Calculated properties

hcp-Ru STGB (10-11)[1-210] with O solute (site of lowest segregation energy, one solute atom per 0.66 nm²) was studied in DFT (r2SCAN), where its shortest O-Ru distance from the solute equals 1.92 Å, its O solute charge from Bader analysis equals -0.99 e and its volume of the Voronoi polyhedron around the O solute equals 10.2 Å3.

O at the CSL interface of Ru(0001) with two graphene layers (most stable site, one solute atom per 0.82 nm², matched at 13:16 surface cells, rotated by 13.9°, graphene strained by -1% and -1%) was studied in r2SCAN+rVV10 (remark: an idealized interface, with no sites tried inside the graphene), where its shortest O-Ru distance from the solute equals 1.91 Å, its shortest O-C distance from the solute equals 2.26 Å, its O solute charge from Bader analysis equals -0.93 e and its volume of the Voronoi polyhedron around the O solute equals 10.4 Å3.